| Formula | Space group | expt. | Theory | Result |
|---|---|---|---|---|
| monoclinic CaCuGe3 | P2/m | - | DFT-r2SCAN | permittivity at 633 nm (ε1) 3.1; permittivity at 633 nm (ε2) 18 |
| tetragonal Mg2Ir | I4/mcm | - | DFT-r2SCAN | field gradient Vzz (Mg) -3.41 ×10²¹ V/m²; field gradient's asymmetry (Mg) 0.84; quadrupole coupling size (Mg) 16.4 MHz; highest NQR line (Mg) 4.46 MHz |
| hexagonal Ba2SrSi6 | P6/mmm | - | DFT-r2SCAN | mean Bader basin volume (Ba) 27.0 Å³; mean Bader basin volume (Sr) 20.7 Å³; mean Bader basin volume (Si) 24.1 Å³ |
| trigonal ZrW2O8 | P-3m1 | - | r²SCAN+rVV10 shifted to the HSE06 gap | refractive index at 589 nm (across c) 2.01; refractive index at 589 nm (along c) 2.04 |
| Rh2O3(II)-type Fe2O3 | Pbcn | Fe2O3 (hematite, R-3c): refractive index 3.22 (single crystal, at 589 nm, in the basal plane, relative to air), refractive index 2.87 (at 589 nm, along c) | r²SCAN+U shifted to the HSE06 gap | refractive index at 589 nm (along a) 2.56; refractive index at 589 nm (along b) 2.67; refractive index at 589 nm (along c) 2.52 |
| monoclinic Ba3MgAg3 | C2/m | - | DFT-r2SCAN | elastic constant (C44) 13.0 GPa; elastic constant (C55) 12.0 GPa; elastic constant (C66) 14.0 GPa; elastic constant (C15) -1.7 GPa; elastic constant (C25) 0.5 GPa; elastic constant (C35) -2.1 GPa |
| orthorhombic Y2CoGa | Amm2 | - | DFT-r2SCAN | quadrupole coupling size (Ga) 35.1 MHz; highest NQR line (Ga) 18.0 MHz |
| monoclinic V5Fe2 | C2/m | - | DFT-r2SCAN | field gradient Vzz (Fe) 2.46 ×10²¹ V/m²; field gradient's asymmetry (Fe) 0.73 |
| tetragonal NbPt3Zn2 | P4/mmm | - | DFT-r2SCAN | states at Fermi level with spin-orbit coupling 0.36 per eV per atom; cohesive energy with spin-orbit coupling 4.77 eV/atom |
| LiSr3Be3(BO3)3F4 | R3m | - | DFT-r2SCAN | electron density of states mass 0.57 m_e; effective density of conduction states at 300 K 1.1e+19 per cm³; distance to the next conduction band 1.08 eV; hole mass 2.1 m_e; hole density of states mass 2.0 m_e; effective density of valence states at 300 K 7e+19 per cm³ |
| orthorhombic MgPdIn2 | Cmcm | - | DFT-r2SCAN | interband ε2 (3 eV) 13; interband ε2 (5 eV) 4.4 |
| tetragonal CrHfVO6 | P4_2nm | - | r²SCAN+U | gap slope with pressure -15.9 meV/GPa; theoretical gap slope with log volume 3.52 eV; theoretical least direct gap slope with log volume 3.19 eV; log moment slope with log volume 0.18; hydrostatic bulk modulus 221 GPa |
| monoclinic C6H4Cl3NO2S | P2_1/c | - | r²SCAN+rVV10 | mean Bader basin volume (C) 10.4 Å³; mean Bader basin volume (H) 5.9 Å³; mean Bader basin volume (O) 18.3 Å³; mean Bader basin volume (N) 12.0 Å³; mean Bader basin volume (S) 6.4 Å³; mean Bader basin volume (Cl) 28.6 Å³ |
| Mn2Co2Ni2InGa | P-4m2 | - | DFT-r2SCAN | formation energy -0.25 eV per atom |
| orthorhombic DyPd2Ge | Pnma | - | DFT-r2SCAN | formation energy -0.95 eV per atom |
| monoclinic Pd8AsP2 | C2/m | - | DFT-r2SCAN | reflectance (450 nm) 44 %; reflectance (550 nm) 53 %; reflectance (633 nm) 57 %; reflectance (650 nm) 57 % |